r2SCAN+rVV10 gives Nd3(OH)9·4H2O (space group #11) a volume of 8.4 Å³ per atom.